Formula; Symmetry; Method; Optical dielectric constant (real part, 633 nm); ε2 at 633 nm
monoclinic Ta₂IrSe₆; C2/m; r2SCAN+rVV10; 11; 4.8